Relaxed structures from a DFT study of randomly placed F atoms on Si sites in NiSi (Pnma); 12.0 per 100 lattice sites, or 24% of the Si sites

They can include metastable forms, forms that only their symmetry keeps from distorting, and reference structures, such as a clean host or a free molecule. Many lattices were held, and may come from another functional. Learned potentials proposed many of the starting structures, and made any amorphous part.

A periodic cell (23 F, 96 Ni and 73 Si atoms), relaxed in PBEsol with the lattice free:
192
Lattice="0.0903 0.0557 -11.6184 -10.4812 -9.3036 0.1305 -10.484 9.3068 0.0325" pbc="T T T"
F -9.187 7.072 -11.561
F -11.839 -6.913 -11.476
F -9.568 -5.661 -11.489
F -11.418 5.602 -11.519
Si -9.468 -2.264 -11.184
Si -14.677 -2.157 -11.201
Si -9.365 0.806 -11.198
Si -4.224 -2.365 -11.13
Si -19.982 0.725 -11.127
Si -14.749 3.839 -11.121
Si -9.354 3.916 -11.068
Si -4.097 0.833 -11.045
F -13.83 -5.307 -10.928
Ni -7.894 -7.019 -10.494
Ni -7.799 -3.663 -10.46
Ni -12.982 -3.469 -10.515
Ni -7.739 -0.748 -10.452
F -13.839 0.851 -10.533
Ni -2.624 -0.863 -10.377
Ni -18.307 -0.677 -10.441
Ni -7.794 2.259 -10.407
Ni -7.632 5.267 -10.428
Ni -13.147 5.375 -10.414
Ni -13.086 -0.936 -10.249
Ni -13.084 2.687 -10.204
Ni -2.71 2.43 -10.087
Ni -10.302 -3.951 -10.012
Ni -10.391 -0.692 -9.883
Ni -10.215 5.827 -9.945
Ni -10.562 -7.133 -9.841
Ni -5.257 -3.883 -9.775
Ni -5.154 -0.766 -9.768
Ni -10.315 2.309 -9.842
Ni -10.646 8.601 -9.773
Ni -15.572 -3.566 -9.743
Ni -15.739 -0.779 -9.698
Ni -15.862 2.453 -9.686
Ni -5.177 2.145 -9.631
F -11.618 -5.268 -9.347
Si -6.999 -5.359 -9.159
Si -17.347 -2.295 -9.074
Si -17.374 0.81 -9.095
F -11.612 0.823 -9.082
Si -6.766 -2.285 -9.006
F -11.801 -2.065 -9.02
Si -6.766 0.766 -8.953
Si -1.693 0.776 -9.004
F -11.653 3.586 -9.036
F -5.603 4.038 -9.015
Si -12.091 6.845 -8.987
F -13.783 -3.787 -8.585
Si -8.914 -7.003 -8.37
Si -8.726 5.454 -8.39
Si -8.804 -3.771 -8.276
Si -19.317 -0.75 -8.316
Si -8.744 -0.747 -8.294
Si -8.618 2.348 -8.253
Si -13.982 5.23 -8.264
Si -3.551 -0.841 -8.164
Si -14.211 2.377 -8.152
Si -14.013 -0.609 -8.093
Si -3.433 2.353 -7.991
Ni -10.427 -5.327 -7.568
Ni -15.76 0.763 -7.603
Ni -10.253 3.784 -7.605
Ni -15.84 3.973 -7.558
Ni -10.3 7.027 -7.649
Ni -5.059 -2.457 -7.524
Ni -10.383 -2.167 -7.481
Ni -15.721 -2.039 -7.491
Ni -10.336 0.797 -7.452
Ni -10.513 -8.484 -7.401
Ni -5.006 0.774 -7.449
Ni -5.23 3.641 -7.227
Ni -7.903 -5.541 -6.995
Ni -13.11 -5.038 -6.972
Ni -18.332 0.8 -6.97
Ni -13.084 -2.305 -6.879
Ni -7.766 -2.196 -6.898
Ni -7.781 0.622 -6.863
Ni -7.835 4.059 -6.938
Ni -13.046 6.948 -6.867
Ni -18.274 -2.238 -6.838
Ni -2.477 0.648 -6.734
Ni -13.159 0.97 -6.674
Ni -13.307 3.649 -6.677
Si -11.658 -6.723 -6.223
F -6.444 -4.002 -6.156
Si -11.394 -3.754 -6.185
Si -16.611 -3.747 -6.216
Si -6.053 -0.79 -6.155
Si -16.698 2.311 -6.213
Si -11.403 2.397 -6.178
F -6.79 2.399 -6.162
Si -11.375 8.393 -6.158
Si -11.538 -0.693 -6.127
F -12.23 5.202 -6.076
Si -16.675 -0.638 -6.034
F -19.736 0.827 -5.483
Si -9.567 4.095 -5.451
Si -9.552 6.784 -5.463
Si -9.56 -5.385 -5.401
Si -14.767 -2.339 -5.396
Si -9.452 -2.282 -5.37
F -4.762 3.598 -5.371
Si -4.301 -2.38 -5.294
Si -9.483 0.815 -5.303
Si -4.147 0.741 -5.224
F -14.924 3.884 -5.136
F -14.368 1.038 -4.998
Ni -7.767 5.405 -4.755
Ni -7.897 -6.83 -4.689
Ni -13.316 -6.616 -4.719
Ni -13.056 -3.756 -4.707
Ni -7.89 -3.874 -4.569
Ni -2.645 -0.954 -4.635
Ni -13.252 -0.879 -4.606
Ni -7.811 -0.763 -4.64
Ni -18.379 -1.031 -4.548
Ni -12.97 2.365 -4.472
Ni -7.95 2.474 -4.509
Ni -13.099 5.547 -4.327
Ni -10.437 2.585 -4.058
Ni -10.729 -6.71 -4.04
Ni -15.814 -3.799 -3.996
Ni -10.498 -3.785 -3.983
Ni -10.468 -0.84 -4.026
Ni -15.863 2.363 -3.951
Ni -10.521 8.207 -4.028
Ni -15.839 -0.888 -3.887
Ni -5.227 -0.743 -3.87
Ni -5.28 2.301 -3.876
Ni -5.199 -3.918 -3.803
Ni -10.358 5.418 -3.813
F -0.816 0.746 -3.589
Si -17.445 0.777 -3.393
F -11.573 0.822 -3.292
Si -6.901 -5.438 -3.213
Si -12.237 -5.231 -3.202
Si -6.827 -2.352 -3.249
Si -12.198 -2.287 -3.235
Si -6.863 0.84 -3.248
Si -17.39 -2.436 -3.103
Si -12.113 3.901 -3.111
Si -6.912 3.971 -3.134
Si -12.101 6.989 -3.036
Si -8.947 -6.954 -2.576
Si -3.411 2.338 -2.616
Si -8.742 -0.723 -2.474
F -14.683 -3.95 -2.375
Si -8.831 -3.864 -2.416
Si -19.233 -0.818 -2.421
Si -3.477 -0.664 -2.405
Si -14.038 -0.621 -2.449
Si -14.034 2.233 -2.427
Si -8.779 2.424 -2.406
Si -14.008 5.378 -2.252
F -9.462 5.525 -1.986
Ni -15.8 0.808 -1.861
Ni -10.47 -5.356 -1.772
Ni -10.414 -2.168 -1.806
Ni -10.357 -8.668 -1.678
Ni -5.165 -2.326 -1.711
Ni -10.363 0.801 -1.686
Ni -5.126 0.928 -1.691
Ni -5.171 3.689 -1.686
Ni -15.67 3.785 -1.693
Ni -15.66 -2.126 -1.642
Ni -10.395 3.739 -1.61
Ni -10.433 7.244 -1.596
Ni -7.843 -5.544 -1.12
Ni -13.039 -5.292 -1.133
Ni -7.8 -2.288 -1.059
Ni -7.735 0.83 -1.061
Ni -18.351 0.855 -1.088
Ni -18.115 -2.33 -0.962
Ni -2.632 -2.256 -1
Ni -13.013 -2.119 -1.048
Ni -2.621 0.899 -1.03
Ni -13.112 3.708 -0.975
Ni -13.306 0.816 -0.85
Ni -7.659 3.763 -0.904
Si -11.463 -3.715 -0.475
Si -6.249 -3.937 -0.398
Si -6.13 -0.721 -0.384
Si -1.101 -0.65 -0.362
Si -6.073 5.389 -0.364
Si -11.499 -0.655 -0.339
Si -16.636 -0.61 -0.292
Si -16.645 2.214 -0.272
Si -11.475 2.297 -0.298
Si -6.081 2.34 -0.149
